Simulation summary

ZnAlPS, (11-20) film, approximately 13 Å thick, indexed in the ordered unit cell, with Sb on the outermost P sites by HSE06 -> valence band maximum below the vacuum level 5.99 eV
K2NiF4-type dicalcium silicate, (100) surface, 7.1 Å slab by r2SCAN+D3(BJ) -> valence band maximum below the vacuum level 4.20 eV
CuAsSe2 (Pnma), sheet, 1 layer by r2SCAN+rVV10 -> valence band maximum below the vacuum level 4.57 eV
As2O3 (arsenic trioxide), silicon dopant on an arsenic site (site 2 of 2) in a sheet, sublattice concentration 1/8 by HLE17 (remark: doubtful) -> valence band maximum below the vacuum level 6.76 eV
Sr2ZnPBi (P21/m), (010) surface, 6.7 Å film by HISS+SOC -> valence band maximum below the vacuum level 4.02 eV
ScInSe2 (R3m), (11-20) surface, 9.6 Å slab by MVS -> valence band maximum below the vacuum level 5.04 eV
Li2CaBr4 (C2/m), (110) surface, 4.0 Å slab by r2SCAN+D3(BJ) -> valence band maximum below the vacuum level 7.26 eV
MgAg2SiS4 (I-42m), (100) surface, 8.2 Å slab by HSEsol -> valence band maximum below the vacuum level 6.29 eV